First-principles data

Compound	Case	Method	Remark	F 1s core-level binding energy (CLBE, from the surface's pre-adsorption vacuum level, aligned to one measured peak) [eV]
aminated m-HfO$_{2}$(001) surface with bridging NH$_{2}$ and bridging OH coverages of 3.8 and 3.8 nm⁻², respectively	F atom (in F5Mo; bonded to Mo; F-Mo 1.88 Å; one of 4 alike) of reacted MoF6 (split into F5Mo (on O) and F (on Hf)), coverage = 0.95/nm2	PBEsol ΔSCF on r2SCAN+rVV10 geometries	its lab check passed, but had no case like this; the surface is metastable, as it has a lower form; other products may be lower	689.34
fully H-covered Si(110) (one terminal H per top Si)	F atom (bonded to Si of the surface; accepting an H bond from N) of reacted NF3 (split into F2HN (with H from the slab, with no bond to the surface) and F (on Si)), coverage = 0.80/nm2	HSE06 ΔSCF on r2SCAN+rVV10 geometries	other products may be lower	690.35